Calculated properties

## LaCrC in P4/nmm, #129
r2SCAN+rVV10 results
Im ε_inter at ħω = 0.5 eV: 29
Im ε_inter at ħω = 0.75 eV: 25
Im ε_inter at ħω = 1 eV: 22
Im ε_inter at ħω = 1.25 eV: 19
Im ε_inter at ħω = 1.5 eV: 17
Im ε_inter at ħω = 2 eV: 17

## La2Cu4Ge3Si in P-4m2
r²SCAN results
G-modulus: 51.9 GPa
Young's modulus (Y): 133 GPa
ν: 0.28
mass density: 7.25 g cm⁻³
modulus of hydrostatic compression: 103 GPa
elastic anisotropy index Aᵁ: 0.20

## Sc4IrPt3 in Pmmm, #47
r²SCAN results
wavelength of the reflectance dip: 420 nm
R at the reflectance dip: 20 %

## Cs3(NH3)4F3 in I-43d, #220
r²SCAN results
E_form: -1.04 eV atom⁻¹

## Cu(AsF6)F in Imma, #74
r2SCAN shifted to the HSE06 gap results
direct optical absorption onset E_onset at 1 μm⁻¹: 5.76 eV
calculated offset of the absorption onset above the band gap: 0.78 eV
direct optical absorption onset E_onset at 10 μm⁻¹: 6.39 eV
589 nm absorption coefficient due to k-conserving transitions: 0.00 per μm
theoretical maximum power conversion efficiency of a 0.5 μm thick solar cell from direct absorption: 0.0 %

## YMgZn4 in P6/mmm
r²SCAN results
electric field gradient (EFG) Vzz at zinc nuclei: 4.24 ×10²¹ V/m²
EFG asymmetry parameter η at the Zn site: 0.00
abs(CQ) for Zn: 12.5 MHz
position of the highest-frequency peak in the zinc NQR spectrum: 3.75 MHz

## K2MgGeTe4 in I-42m, #121
r2SCAN+rVV10 results
minimum germanium–tellurium bond distance d_min: 2.61 angstrom
minimum magnesium–tellurium bond distance d_min: 2.82 angstrom
minimum potassium–tellurium bond distance d_min: 3.56 angstrom

## HfTiIr2As2 in Pm, #6, Ir-193 Moessbauer spectrometry
r²SCAN results
average isomer shift relative to Ir metal: 0.48 mm/s

## Na2Mg2F7 in Fd-3m, #227
r²SCAN results
electric field gradient (EFG) Vzz at sodium nuclei: -1.43 ×10²¹ V/m²
EFG asymmetry parameter η at the Na site: 0.00
abs(CQ) for Na: 3.60 MHz
position of the highest-frequency peak in the sodium NQR spectrum: 1.80 MHz
electric field gradient (EFG) Vzz at magnesium nuclei: 0.66 ×10²¹ V/m²
EFG asymmetry parameter η at the Mg site: 0.00

## Ga2TeSeS in Cc, #9
r2SCAN+rVV10 results
n(Ga 4s) per atom summed over filled states: 1.1
band center ε_4s − E_VBM of occupied Ga states: -7.10 eV
n(Ga 4p) per atom summed over filled states: 1.8
n(Te 5s) per atom summed over filled states: 1.7
band center ε_5s − E_VBM of occupied Te states: -10.68 eV
n(Te 5p) per atom summed over filled states: 4.1

## YNi4ZnSn2 in R-3m
r²SCAN results
R(450 nm): 40 %
R(550 nm): 54 %
R(633 nm): 59 %
R(650 nm): 59 %

## Ti4MnRu3 in P4/mmm, #123, Ru-99 Moessbauer spectrometry
r²SCAN results
average isomer shift relative to Ru metal: 0.05 mm/s

## Ag2Zn3 in I4/mmm
r²SCAN results
NN Zn–Zn separation: 2.63 angstrom
minimum silver–zinc bond distance d_min: 2.74 angstrom

## CuNbF6 in R-3, #148
r2SCAN + SOC results
spin-orbit-induced spin splitting in the valence band: 0.00 meV
spin-splitting parameter α of the valence band: 0.00 eV Å
conduction-band spin splitting Δc: 0.00 meV
spin-splitting coefficient α for conduction electrons: 0.00 eV Å

## Sr3AlHO4 in I4/mcm
r²SCAN results
electric field gradient (EFG) Vzz at aluminum nuclei: -1.57 ×10²¹ V/m²
EFG asymmetry parameter η at the Al site: 0.00
abs(CQ) for Al: 5.58 MHz
position of the highest-frequency peak in the aluminum NQR spectrum: 1.67 MHz
electric field gradient (EFG) Vzz at oxygen nuclei: -2.30 ×10²¹ V/m²
EFG asymmetry parameter η at the O site: 0.31

## Sr2IrAu3Sn4 in P-4m2, #115, Ir-193 Moessbauer spectrometry
r²SCAN results
Ir IS vs. Ir metal: -0.56 mm/s